formula & symmetry & case & theory & remark & DOS within ~0.4 eV of E$_F$ [states/eV per atom] \\
\hline
Ti2Ni3Cu & P-3m1 & neutral Ni-on-Ti antisite, 36-atom cell & vdW-DF2 & doubtful: a reported test of magnetic order or of stability may not show what is said of it & 0.828 \\